Simulation summary

Task: estimate the harmonic transition-state theory on RPBE//rev-vdW-DF2 result for the O-transfer step from adsorbed O3 to the Ni(111) surface, O3* → O2* + O* (remark: it probably has a faster way to split; no saddle, as the path falls straight to the products).
Answer: log10 of the backward rate constant in s⁻¹ (300 °C, per site at unit coverages) -9.6 and log10 of the reaction probability per collision from the gas (300 °C) 0.0

Q: What does harmonic transition-state theory on r2SCAN+rVV10//rev-vdW-DF2 give for HCl* dissociation to Cl* and H* on the Rh(211) surface (remark: the same calculation in rev-vdW-DF2 missed its lab check on barriers; no saddle, as the path falls straight to the products; the slab's lower magnetic state isn't used; a reactant or product has no intact minimum)?
A: The log10 of the backward rate constant in s⁻¹ (300 °C, per site at unit coverages) is -3.0.

Task: estimate the harmonic transition-state theory on optB88-vdW//rev-vdW-DF2 result for the reaction Al(hfac)Cl* → AlCl* + hfac* on Al-terminated θ-CuAl2(001) (hfac: hexafluoroacetylacetonate) (remark: the same calculation in rev-vdW-DF2 missed its lab check on barriers; the surface itself rearranges; DFT didn't follow the whole path).
Answer: log10 of the backward rate constant in s⁻¹ (300 °C, per site at unit coverages) 7.9

Task: estimate the harmonic transition-state theory on RPBE//rev-vdW-DF2 result for the reaction BCl2* → BCl* + Cl* on Mo(321) (remark: no saddle, as the path falls straight to the products; a reactant or product has no intact minimum).
Answer: log10 of the backward rate constant in s⁻¹ (300 °C, per site at unit coverages) -5.6

Q: What does harmonic transition-state theory on r2SCAN+rVV10//rev-vdW-DF2 give for Si3H8(ad) + Cl(ad) → SiH3SiH2SiH2(ad) + HCl(ad) on TiSi2(021) (C49 phase, Si termination, a < c < b) (remark: the same calculation in rev-vdW-DF2 missed its lab check on barriers)?
A: The log10 of the backward rate constant in s⁻¹ (300 °C, per site at unit coverages) is 1.9.

Q: What does harmonic transition-state theory on optB88-vdW//rev-vdW-DF2 give for the reaction CO2* → CO* + O* on Si-terminated PtSi(011) (axes b < a < c) (remark: the same calculation in rev-vdW-DF2 missed its lab check on barriers; the surface itself rearranges)?
A: The log10 of the backward rate constant in s⁻¹ (300 °C, per site at unit coverages) is 11.3.

Task: estimate the harmonic transition-state theory on rev-vdW-DF2 result for the elementary step MoO2Cl2* → MoO2Cl* + Cl* on the Si termination of tetragonal MoSi2(112) at 12.1 nm⁻² O precoverage (1.24 nm² cell) (remark: this method missed its lab check on clean surfaces' barriers; the surface itself rearranges; the layer rearranges into a higher form than its reference, and a lower one may exist; the layer has a lower arrangement that the search missed; the saddle has no imaginary mode on a rigid slab; may include a further rebuilding of the surface; DFT didn't follow the whole path).
Answer: log10 of the backward rate constant in s⁻¹ (300 °C, per site at unit coverages) -5.0

Q: What does harmonic transition-state theory on rev-vdW-DF2 give for the reaction Si3H8* + I* → SiH3SiH2SiH2* + HI* on Si-terminated TaSi2(10-12) (remark: this method missed its lab check on barriers; only an estimate, as no saddle converged)?
A: The log10 of the backward rate constant in s⁻¹ (300 °C, per site at unit coverages) is 9.9.

Task: estimate the harmonic transition-state theory on r2SCAN+rVV10//rev-vdW-DF2 result for the NH3(a) + Br(a) → NH2(a) + HBr(a) step on a β-Mo2N(001) slab with both Mo and N in the terminating layer (remark: the same calculation in rev-vdW-DF2 missed its lab check on barriers).
Answer: log10 of the backward rate constant in s⁻¹ (300 °C, per site at unit coverages) 12.5

Task: estimate the harmonic transition-state theory on rev-vdW-DF2 result for the surface reaction RuO3(OH)(ads) + H(ads) → RuO3(ads) + H2O(ads) on Ru(10-11) (remark: this method missed its lab check on barriers; the saddle is only one stage's, and another may be higher; the barrier may be far too high, as the path may not begin at the reactant's lowest pose; the path may not begin at the reactant's pose; DFT didn't follow the whole path).
Answer: log10 of the backward rate constant in s⁻¹ (300 °C, per site at unit coverages) 8.9

Q: What does harmonic transition-state theory on r2SCAN+rVV10//rev-vdW-DF2 give for the reaction Al(CH3CH(CH2)CH3)3* + TiCpCl3* → Al(CH3CH(CH2)CH3)3Cl* + TiCpCl2* on Al-terminated γ-TiAl(110) (remark: the same calculation in rev-vdW-DF2 missed its lab check on barriers; the energy of spin polarization is rev-vdW-DF2's; the program warned about an electronic state; only an estimate, as no saddle converged; the slab's lower magnetic state isn't used)?
A: The log10 of the backward rate constant in s⁻¹ (300 °C, per site at unit coverages) is -1.7.

Task: estimate the harmonic transition-state theory on r2SCAN+rVV10//rev-vdW-DF2 result for the reaction Si3H8* → SiH3SiH2* + SiH3* on Si-terminated MnP-type RhSi(011) (axes b < a < c) (remark: the same calculation in rev-vdW-DF2 missed its lab check on barriers; an adsorbate has partly split; it probably has a faster way to split; only an estimate, as no saddle converged).
Answer: log10 of the backward rate constant in s⁻¹ (300 °C, per site at unit coverages) -9.6